Computed values

Within MS2, Pb2ClF5 (I4mm) (remark: doubtful: it includes the strain energy of another functional's geometry) is found to have an alloy formation enthalpy from the Fm-3m parent compounds PbF3 and PbCl3 of -5.517 meV atom⁻¹.